Simulation summary

PBEsol run on AsSc2Se (space group #166), same cell size and shape as Sc2AsS finished: phonon-induced electrical resistivity parallel to the basal plane at 300 K = 14.19 μΩ·cm, c-axis resistivity due to electron-phonon scattering at 300 K = 15.09 μΩ·cm, λ = 0.278, electronic MFP λe (T = 300 K) = 9.416 nm
r2SCAN run on Y2NiZnC (space group P4/mmm) finished: phonon-induced electrical resistivity parallel to the basal plane at 300 K = 42.74 μΩ·cm, c-axis resistivity due to electron-phonon scattering at 300 K = 25.61 μΩ·cm, λ = 0.468, electronic MFP λe (T = 300 K) = 3.933 nm
PBEsol run on AgSn2 (space group #140) finished: phonon-induced electrical resistivity parallel to the basal plane at 300 K = 18.91 μΩ·cm, c-axis resistivity due to electron-phonon scattering at 300 K = 17.64 μΩ·cm, λ = 0.844, electronic MFP λe (T = 300 K) = 6.023 nm
r2SCAN run on AlScSi (space group #189) finished: phonon-induced electrical resistivity parallel to the basal plane at 300 K = 76.33 μΩ·cm, c-axis resistivity due to electron-phonon scattering at 300 K = 45.81 μΩ·cm, λ = 0.423, electronic MFP λe (T = 300 K) = 5.628 nm
r2SCAN run on Rh3Sr2Zn (space group #166), same cell size and shape as La2Rh3Zn finished: phonon-induced electrical resistivity parallel to the basal plane at 300 K = 36.93 μΩ·cm, c-axis resistivity due to electron-phonon scattering at 300 K = 134.1 μΩ·cm, λ = 0.438, electronic MFP λe (T = 300 K) = 6.945 nm
r2SCAN run on Cu5Sn (space group #155) finished: phonon-induced electrical resistivity parallel to the basal plane at 300 K = 7.510 μΩ·cm, c-axis resistivity due to electron-phonon scattering at 300 K = 7.596 μΩ·cm, λ = 0.309, electronic MFP λe (T = 300 K) = 15.09 nm [experimental value: Cu5Sn (phase not stated): resistivity = 27.5 μΩ cm (298 K)]
r2SCAN run on IrSiSr (space group #129) finished: phonon-induced electrical resistivity parallel to the basal plane at 300 K = 27.89 μΩ·cm, c-axis resistivity due to electron-phonon scattering at 300 K = 16.96 μΩ·cm, λ = 0.247, electronic MFP λe (T = 300 K) = 9.757 nm
PBEsol run on hcp Sn (space group #194) (remark: doubtful) finished: phonon-induced electrical resistivity parallel to the basal plane at 300 K = 13.90 μΩ·cm, c-axis resistivity due to electron-phonon scattering at 300 K = 11.99 μΩ·cm, λ = 1.413 [experimental value: Sn (phase not stated): electron–phonon coupling constant = 0.72 (crystalline); Sn (tetragonal, I41/amd): resistivity = 9.9 μΩ cm (single crystal, in the basal plane, 293 K), resistivity = 13.3 μΩ cm (along c, 298 K)]
r2SCAN run on Ag2CaGe2 (space group #139) finished: phonon-induced electrical resistivity parallel to the basal plane at 300 K = 14.39 μΩ·cm, c-axis resistivity due to electron-phonon scattering at 300 K = 8.462 μΩ·cm, λ = 0.301, electronic MFP λe (T = 300 K) = 13.83 nm
r2SCAN run on Zr2InZn (space group P4/mmm) finished: phonon-induced electrical resistivity parallel to the basal plane at 300 K = 44.14 μΩ·cm, c-axis resistivity due to electron-phonon scattering at 300 K = 134.3 μΩ·cm, λ = 1.269, electronic MFP λe (T = 300 K) = 3.457 nm
PBEsol run on Zr4AsC2S (space group P-6m2), on the lattice of Zr4AsN2S finished: phonon-induced electrical resistivity parallel to the basal plane at 300 K = 22.39 μΩ·cm, c-axis resistivity due to electron-phonon scattering at 300 K = 49.16 μΩ·cm, λ = 0.331, electronic MFP λe (T = 300 K) = 7.158 nm
r2SCAN run on C2Nb4SiSn (space group #187) finished: phonon-induced electrical resistivity parallel to the basal plane at 300 K = 28.15 μΩ·cm, c-axis resistivity due to electron-phonon scattering at 300 K = 89.60 μΩ·cm, λ = 0.591, electronic MFP λe (T = 300 K) = 4.853 nm
r2SCAN run on Lu2SbTe (space group #160), same cell size and shape as Y2SbTe finished: phonon-induced electrical resistivity parallel to the basal plane at 300 K = 93.89 μΩ·cm, c-axis resistivity due to electron-phonon scattering at 300 K = 568.9 μΩ·cm, λ = 0.905, electronic MFP λe (T = 300 K) = 2.150 nm
r2SCAN run on Au5In (space group #187) finished: phonon-induced electrical resistivity parallel to the basal plane at 300 K = 9.404 μΩ·cm, c-axis resistivity due to electron-phonon scattering at 300 K = 7.705 μΩ·cm, λ = 0.435, electronic MFP λe (T = 300 K) = 12.92 nm
PBEsol run on SrMgIrGa (space group R3m), on the lattice of SrMgNiGa finished: phonon-induced electrical resistivity parallel to the basal plane at 300 K = 26.04 μΩ·cm, c-axis resistivity due to electron-phonon scattering at 300 K = 243.5 μΩ·cm, λ = 0.668, electronic MFP λe (T = 300 K) = 4.554 nm
r2SCAN run on Ga3SiSr (space group #107) finished: phonon-induced electrical resistivity parallel to the basal plane at 300 K = 12.57 μΩ·cm, c-axis resistivity due to electron-phonon scattering at 300 K = 72.39 μΩ·cm, λ = 0.377, electronic MFP λe (T = 300 K) = 12.16 nm
r2SCAN run on Hf3TiCN3 (space group I4mm) finished: phonon-induced electrical resistivity parallel to the basal plane at 300 K = 16.55 μΩ·cm, c-axis resistivity due to electron-phonon scattering at 300 K = 39.56 μΩ·cm, λ = 0.569, electronic MFP λe (T = 300 K) = 5.576 nm
r2SCAN run on AuBaGeSr (space group #160), same cell size and shape as BaSrCuGe finished: phonon-induced electrical resistivity parallel to the basal plane at 300 K = 35.53 μΩ·cm, c-axis resistivity due to electron-phonon scattering at 300 K = 147.4 μΩ·cm, λ = 0.337, electronic MFP λe (T = 300 K) = 5.906 nm
r2SCAN run on AlGa2Hf (space group #139) finished: phonon-induced electrical resistivity parallel to the basal plane at 300 K = 12.53 μΩ·cm, c-axis resistivity due to electron-phonon scattering at 300 K = 12.83 μΩ·cm, λ = 0.292, electronic MFP λe (T = 300 K) = 12.66 nm
r2SCAN run on RuSrZn (space group #187) finished: phonon-induced electrical resistivity parallel to the basal plane at 300 K = 26.93 μΩ·cm, c-axis resistivity due to electron-phonon scattering at 300 K = 19.48 μΩ·cm, λ = 0.268, electronic MFP λe (T = 300 K) = 7.549 nm
r2SCAN run on Al8La3Sr (space group #156) finished: phonon-induced electrical resistivity parallel to the basal plane at 300 K = 68.57 μΩ·cm, c-axis resistivity due to electron-phonon scattering at 300 K = 64.19 μΩ·cm, λ = 0.553, electronic MFP λe (T = 300 K) = 3.702 nm
PBEsol run on B4VZr (space group #191), same cell size and shape as TaVB4 finished: phonon-induced electrical resistivity parallel to the basal plane at 300 K = 6.195 μΩ·cm, c-axis resistivity due to electron-phonon scattering at 300 K = 8.400 μΩ·cm, λ = 0.303, electronic MFP λe (T = 300 K) = 14.75 nm
PBEsol run on MoNV (space group #157), same cell size and shape as TiMoN finished: phonon-induced electrical resistivity parallel to the basal plane at 300 K = 78.82 μΩ·cm, c-axis resistivity due to electron-phonon scattering at 300 K = 59.58 μΩ·cm, λ = 0.844, electronic MFP λe (T = 300 K) = 1.705 nm
PBEsol run on Ag2In4Y (space group #123), same cell size and shape as ScAg2In4 finished: phonon-induced electrical resistivity parallel to the basal plane at 300 K = 15.68 μΩ·cm, c-axis resistivity due to electron-phonon scattering at 300 K = 23.57 μΩ·cm, λ = 0.413, electronic MFP λe (T = 300 K) = 9.681 nm
r2SCAN run on C6TaTi5 (space group #164) finished: phonon-induced electrical resistivity parallel to the basal plane at 300 K = 20.34 μΩ·cm, c-axis resistivity due to electron-phonon scattering at 300 K = 18.35 μΩ·cm, λ = 0.404, electronic MFP λe (T = 300 K) = 8.587 nm
r2SCAN run on N4TiV2W (space group #156) (remark: doubtful) finished: phonon-induced electrical resistivity parallel to the basal plane at 300 K = 29.88 μΩ·cm, c-axis resistivity due to electron-phonon scattering at 300 K = 2836 μΩ·cm, λ = 0.192, electronic MFP λe (T = 300 K) = 7.953 nm
r2SCAN run on VW2 (space group #139) finished: phonon-induced electrical resistivity parallel to the basal plane at 300 K = 4.612 μΩ·cm, c-axis resistivity due to electron-phonon scattering at 300 K = 4.966 μΩ·cm, λ = 0.226, electronic MFP λe (T = 300 K) = 19.88 nm
r2SCAN run on HfZr2MoN4 (space group P-6m2) finished: phonon-induced electrical resistivity parallel to the basal plane at 300 K = 134.1 μΩ·cm, c-axis resistivity due to electron-phonon scattering at 300 K = 115.4 μΩ·cm, λ = 1.016, electronic MFP λe (T = 300 K) = 2.412 nm
r2SCAN run on CMo2Zn (space group #187) finished: phonon-induced electrical resistivity parallel to the basal plane at 300 K = 29.93 μΩ·cm, c-axis resistivity due to electron-phonon scattering at 300 K = 81.78 μΩ·cm, λ = 0.446, electronic MFP λe (T = 300 K) = 5.021 nm
r2SCAN run on MoNiRu2 (space group #187), at 3 GPa finished: phonon-induced electrical resistivity parallel to the basal plane at 300 K = 25.07 μΩ·cm, c-axis resistivity due to electron-phonon scattering at 300 K = 34.34 μΩ·cm, λ = 0.852, electronic MFP λe (T = 300 K) = 2.427 nm
r2SCAN run on Sr2CaAl (space group P4/mmm) finished: phonon-induced electrical resistivity parallel to the basal plane at 300 K = 36.47 μΩ·cm, c-axis resistivity due to electron-phonon scattering at 300 K = 30.14 μΩ·cm, λ = 0.373, electronic MFP λe (T = 300 K) = 8.054 nm
r2SCAN run on CNZr2 (space group #141), same cell size and shape as Ti2CN finished: phonon-induced electrical resistivity parallel to the basal plane at 300 K = 5.520 μΩ·cm, c-axis resistivity due to electron-phonon scattering at 300 K = 8.536 μΩ·cm, λ = 0.354, electronic MFP λe (T = 300 K) = 17.97 nm